Computed values

formula	symmetry	functional	bulk modulus [GPa]
Ba2Ag3HgGa6	P-6m2, No. 187	GGA-PBEsol	62
MgAu8Al2	C2/m, No. 12	EAM (force field)	129
CuAgHgSnS2Se2	P1, No. 1	PET-OMAD-S (machine-learned potential)	57
Ta3Pt	Pm-3n	EAM (force field)	177